First-principles data

With GFN1-xTB (tight binding), we obtain for rhombohedral SnGe5Si2 [R3m] (+0.75% equibiaxial strain in (0001)) a volume of 24.9 Å³ per atom.